[PBEsol on r²SCAN geometries] Sb_Zr in a-Ni50Zr50, unweighted average over sites (remark: the same calculation in r2SCAN missed its lab check; a learned potential made the glass; only 2 sites gave a value; sites were chosen for an easy hop of the host's atom): relative activation energy for vacancy hopping vs Zr (barrier difference less binding) = 0.10 eV